DFT results

rev-vdW-DF2 gives Ta(NH)I5 adsorbed on (10-11)-oriented ε-TaN terminated by nitrogen atoms (remark: a pose with a barely broken bond is lower; some starts fell apart, so it may be short-lived) a q_Bader(ads) of -1.26 e, an adsorption-induced work function shift Δφ for a surface area of 1.12 nm² per adsorbate of 0.52 eV and a highest-frequency harmonic mode of the adsorbate of 2969 cm-1.
r²SCAN ΔSCF on r²SCAN+rVV10 geometries gives a surface Mo atom (bonded to 10 Mo, and to Si of the adsorbate; level with the adsorbate-free surface's top heavy atom) beside reacted SiMe3Cl (split into C3H9Si (on Mo) and Cl (on Mo)) on pristine Mo(110) (coverage 0.89 per nm²) (remark: its lab check passed, but had no case like this; other products may be lower) a Mo 3d5/2 core-level binding energy (CLBE, Fermi-level reference, aligned to one measured peak) of 227.62 eV, a Mo 3d5/2 binding energy shift relative to the substrate peak of -0.27 eV, an initial-state part of BE(Mo 3d5/2) − BE(substrate Mo 3d5/2) of -0.19 eV and a final-state relaxation term in BE(Mo 3d5/2) − BE(substrate Mo 3d5/2) of -0.08 eV.